When orthorhombic CoZrH3 [No. 63] (AFM stacking of FM (001) layers) is calculated with vdW-DF2, the D(E) averaged from about 0.2 eV below to about 0.2 eV above E_F is 0.592 states/eV per atom, the maximum local spin moment is 0.001 μB and the energy relative to the ferromagnetically initialized state is 45.03 meV per Co atom.
We ran r2SCAN on Na [Im-3m] and found that its D(E) averaged from about 0.2 eV below to about 0.2 eV above E_F is 0.454 states/eV per atom and its average Fermi velocity is 10.96 10⁵ m/s.
We ran PBEsol on tetragonal Hf2Ag [No. 139] and found that its D(E) averaged from about 0.2 eV below to about 0.2 eV above E_F is 0.418 states/eV per atom and its average Fermi velocity is 4.696 10⁵ m/s.
We ran rev-vdW-DF2 on B2 TaRu [Pm-3m] and found that its D(E) averaged from about 0.2 eV below to about 0.2 eV above E_F is 1.488 states/eV per atom and its average Fermi velocity is 3.364 10⁵ m/s.
When tetragonal Ta2Nb2CN3 [No. 139] (at p = 10 GPa) is calculated with SCAN, the D(E) averaged from about 0.2 eV below to about 0.2 eV above E_F is 0.419 states/eV per atom.
When tetragonal ordered CoSi0.5Ge0.5 [No. 123] (ε_[110] = +1%, uniaxial) is calculated with LDA (VWN), the D(E) averaged from about 0.2 eV below to about 0.2 eV above E_F is 0.935 states/eV per atom, the average Fermi velocity is 2.793 10⁵ m/s, the DOS spin polarization near E_F is -45.08 % and the maximum local spin moment is 0.476 μB.
When Ga2SbBi [P4mm] is calculated with PBE+D3(BJ) (remark: doubtful), the D(E) averaged from about 0.2 eV below to about 0.2 eV above E_F is 0.268 states/eV per atom and the average Fermi velocity is 6.088 10⁵ m/s.
When hexagonal close-packed ruthenium metal (biaxial ε_∥ = +0.75%, (0001) plane) is calculated with WC, the D(E) averaged from about 0.2 eV below to about 0.2 eV above E_F is 0.793 states/eV per atom and the average Fermi velocity is 6.765 10⁵ m/s.
When MoWN2 [P4/mmm] is calculated with PBEsol, the D(E) averaged from about 0.2 eV below to about 0.2 eV above E_F is 0.663 states/eV per atom and the average Fermi velocity is 5.738 10⁵ m/s.
When hexagonal Cu6ZnGe [No. 187] is calculated with MS2, the D(E) averaged from about 0.2 eV below to about 0.2 eV above E_F is 0.298 states/eV per atom.
We ran LAK on hexagonal ReB2 [P63/mmc] (at 2 GPa) and found that its D(E) averaged from about 0.2 eV below to about 0.2 eV above E_F is 0.199 states/eV per atom.
We ran revPBE on rhombohedral MoAl [No. 166] and found that its D(E) averaged from about 0.2 eV below to about 0.2 eV above E_F is 0.650 states/eV per atom and its average Fermi velocity is 5.693 10⁵ m/s.
When tetragonal CoW2Ge3Si3 [No. 107] is calculated with r2SCAN, the D(E) averaged from about 0.2 eV below to about 0.2 eV above E_F is 0.183 states/eV per atom.
We ran r2SCAN on MoFeAl6 [C2/m] (+2.4% biaxial strain in the (100) plane) and found that its D(E) averaged from about 0.2 eV below to about 0.2 eV above E_F is 0.392 states/eV per atom.
We ran rev-vdW-DF2 on SbB3N4 [Pmm2] (on the lattice of AlB3N4) and found that its D(E) averaged from about 0.2 eV below to about 0.2 eV above E_F is 0.352 states/eV per atom.
When CrTi2VC4 [C2/m] (-1.6% biaxial strain in the (100) plane) is calculated with LDA, the D(E) averaged from about 0.2 eV below to about 0.2 eV above E_F is 0.436 states/eV per atom.